Within GGA-PBEsol, BaSrHfZrO6 (space group P4/nmm, tetragonal) (remark: doubtful: the cell and its end members may not have kept one structure) is found to have a mixing enthalpy with respect to P4/mmm BaSrHf2O6 and P4/mmm BaSrZr2O6 of -0.171 meV atom⁻¹.